DFT results

According to r2SCAN+rVV10, from the elastic constants, Rb2PbCl6 in #225 has a longitudinal sound speed of a polycrystal of 2.83 km/s, a shear sound speed of a polycrystal of 1.56 km/s and a Debye temperature from the elastic constants of 167 K.